[SevenNet-l3i5 (machine-learned potential)] Pb2CdSn2S5 (space group R-3m), (11-20) surface, 6.1 Å film: surface energy per unit area = 0.32 J m-2